DFT results

compound & space group & system & method & remark & result \\
\hline
As1 B1 In1 N1 & R3m, rhombohedral & using the GaBNAs cell parameters & PBEsol & - & calculated electronic band gap 0.00 eV \\
Ag1 F2 H1 Li2 & P-3m1, trigonal & - & WC & doubtful & average DOS within approximately ±0.2 eV of the Fermi level 0.081 states/eV per atom \\
Cu1 H1 I2 V1 & P2/m, monoclinic & - & r²SCAN & - & net magnetic moment μ 0.00 μB/atom \\
In1 S1 Sb1 Te2 & - & atomically thin sheet, using the BiSbSTe2 cell parameters & PBE & doubtful & E_vac − E_VBM 6.20 eV \\
N2 Nb1 Ta1 & P3m1, trigonal & - & PET-OMat-S (machine-learned potential) & without LO-TO splitting & top zone-centre optical mode 670 cm^-1 \\
Al3 As5 Ga3 N1 & Pmm2, orthorhombic & - & PBE & - & average volume per atom 21.3 Å^3/atom \\
TiCoGe & P-62m & +1.2% biaxial strain in the (11-20) plane & PBE & - & net magnetic moment μ 0.07 μB/atom \\
N5 Nb3 V2 & I4/mmm, tetragonal & - & PET-OMat-S (machine-learned potential) & - & ΔEf -0.95 eV atom⁻¹ \\